Computed values

Task: estimate the r2SCAN result for yttrium monosilicide (YSi) in Cmcm.
Answer: partial DOS of Y 4d states at EF per eV and Y atom 0.81 and partial DOS of Si 3p states at EF per eV and Si atom 0.21

Q: What does r2SCAN give for CuSn₃Ti₅ in P6₃/mcm?
A: The partial DOS of Ti 3d states at EF per eV and Ti atom is 0.98, the partial DOS of Cu 3d states at EF per eV and Cu atom is 0.15, the partial DOS of Sn 5s states at EF per eV and Sn atom is 0.007 and the partial DOS of Sn 5p states at EF per eV and Sn atom is 0.079.